r2SCAN and r2SCAN+rVV10 run on W₃MoSe₂S₆ (P-6m2) (remark: signs depend on the cell's orientation) finished: r22 (electronic contribution) = -0.19 pm/V
r²SCAN run on CdP₂ (cadmium diphosphide) (I4₁22) (remark: signs depend on the cell's orientation) finished: r41 (electronic contribution) = 0.00 pm/V